Computed values

formula; case; functional; remark; result
gaseous RuOCl4; name: tetrachlorooxoruthenium; r2SCAN-D4//ωB97X-D3(BJ); not checked against measurements; "first vertical ionization energy 10.05 eV; adiabatic IE with rearrangement upon ionization 10.31 eV; vertical electron affinity (VEA) 3.51 eV; adiabatic electron affinity (AEA) 4.27 eV; VDE (anion) 4.47 eV"
adsorbate-free Si0.75Ge0.25(001)-(2×1); reaction Si2H6(g) → Si2H5* + H* (dissociative adsorption) at the two atoms of one dimer (bare Si and bare Si), 2.41 nm² cell; r2SCAN+rVV10; one random arrangement of the alloy; "R(Si-Si) in the transition-state geometry, new bond 2.91 Å; d(H–Si) at the TS (bond formed) 1.62 Å; TS bond length of the Si–H bond that is cleaved 1.69 Å; lower bound on ν_imag at the transition state 137 cm⁻¹"
Ti(HI)(NH)I2 on the mixed nitrogen/titanium-terminated TiN (100) surface; -; optB88-vdW//rev-vdW-DF2; "the same calculation in rev-vdW-DF2 missed its lab check; some starts fell apart, so it may be short-lived"; formation energy relative to Ti(s), HI(g), NH3(g) and H2(g) -5.97 eV
solute Co at the Σ9 (111)/(-1-15) asymmetric grain boundary ([1-10] tilt axis) in fcc copper; one solute atom per 1.00 nm²; RPBE; only its sign in r2SCAN was checked against measurements; Rice-Wang change in work of separation per solute atom, solute at its most stable site on either fracture surface (negative if embrittling) -0.03 eV
(100) facet of HfF4; reaction Hf(CH3COO)* + 3 F* → Hf vacancy + HfF3(CH3COO)(g) at a top Hf atom (originally bonded to 6 F), 1.52 nm² cell; HSE06-D3(BJ)//r2SCAN+rVV10; not checked against measurements; ΔE_des of the etch product 4.09 eV
SiClI* → SiI* + Cl* on the Si-terminated TaSi2(10-12) surface; -; harmonic transition-state theory on r2SCAN+rVV10//rev-vdW-DF2; the same calculation in rev-vdW-DF2 missed its lab check on barriers; "log10 k_f(200 °C) in s⁻¹ 7.9; log10 k_f(300 °C) in s⁻¹ 8.7; log10 k_f(400 °C) in s⁻¹ 9.2; common logarithm of the rate constant of the back reaction in s⁻¹ per site, at 300 °C and unit coverages 1.8"
Ge(100)-(2×1), with one OH and one H on each dimer, and every OH on the same side of the row; "band of the rock of CH3 bonded to N (the 3rd highest in wavenumber of 3 such; 6 modes per cell) at the reacting site after the step O-H* + Hf(NMe2)4 → O-Hf(NMe2)3* + HNMe2, 1.3 nm² cell"; DFT-PBEsol; "not checked against measurements; the product may have lower forms"; per-cell infrared absorption intensity for light polarized normal to the surface 5.3 km/mol
monoclinic P21/c Hf0.5Zr0.5O2 with 3.12% cation-site Ba doping and 1.56% of O sites vacant for charge compensation; clamped to the polar phase's (111) plane at +3% biaxial strain, in its own lowest orientation, one quasi-random Zr16Hf15BaO63 cell; DFT-PBEsol; not checked against measurements; "shortest lattice parameter of the pseudocubic cell 4.983 Å; second-longest pseudocubic lattice parameter 5.159 Å; max(a_pc, b_pc, c_pc) 5.348 Å"